Computed values

According to MACE-MPA-0 (machine-learned potential), cubic Fe5ZnO8 [F-43m, cubic] (+1% uniaxial strain along [111]) (remark: not the ground state) has an energy relative to the unstrained cell of 0.708 meV/atom and a uniaxial stress, positive in tension of 1.985 GPa.

At the PET-MAD-S 1.6 (machine-learned potential) level, monoclinic In4GaAlP6 [Cm, monoclinic] (+1.5% uniaxial strain along [100]) shows an energy relative to the unstrained cell of 1.173 meV/atom and a uniaxial stress, positive in tension of 1.068 GPa.

At the DFT-PBEsol level, Sc4InAlN6 [Cm] shows a calculated smallest direct gap of 1.105 eV.

According to DFT-r2SCAN, K2CuF4 [C2/m] has a magnetic moment of 0.14 μB/atom.

According to MACE-MPA-0 (machine-learned potential), ScAuAl [F-43m] has a longitudinal speed of sound in a polycrystal of 3.709 km/s, a transverse speed of sound in a polycrystal of 1.736 km/s and an elastic Debye temperature of 210.2 K.

At the MACE-MPA-0 (machine-learned potential) level, orthorhombic Fe2IrPd3Ni2 [Pmmm, orthorhombic] (remark: without LO-TO splitting) shows a highest zone-center phonon of 216 cm-1.

At the GFN1-xTB (tight binding) level, monoclinic SnSi5Ge6 [Cm, monoclinic] shows a hole mass (harmonic mean over directions) of 0.163 m_e.

According to DFT-PBEsol, hexagonal HfNbN2 [P-6m2, hexagonal] (-1% uniaxial strain along [11-20]) has a calculated band gap of 0.00 eV.

According to PBE+U, tetragonal Li2AgMnO3 [P42/mnm, tetragonal] has a largest spin moment on one atom of 3.710 μB.

At the DFT-PBE level, tetragonal PbSn [I-4m2, tetragonal] (at 4 GPa) shows a change in volume of -7.682 %.

According to DFT-r2SCAN, Fe3PtNi3 [R3m] has a density of states within about 0.2 eV of the Fermi level of 0.851 states/eV per atom, a spin polarisation near the Fermi level of -67.48 % and a largest spin moment on one atom of 3.038 μB.

According to DFT (LDA), monoclinic ordered In0.5GaAl0.5O3 [Cm, monoclinic] (+2% uniaxial strain along [001], other dimensions held) has an electron effective mass of 0.23 m_e.

According to DFT-PBEsol, tetragonal Li4Na2HgPb [P4/mmm, tetragonal] (+1.6% biaxial strain in the (001) plane) has a strain normal to the (001) plane of -0.998 %.

According to DFT-PBEsol, Al5PAs4 [R3m] has a volume of 22.4 Å³/atom.

At the DFT-PBEsol level, MnN [P63/mmc] (remark: not the ground state) shows a calculated band gap of 0.00 eV.

At the DFT-r2SCAN level, orthorhombic Ga2BP3 [Imm2, orthorhombic] shows a formation energy of -0.38 eV/atom.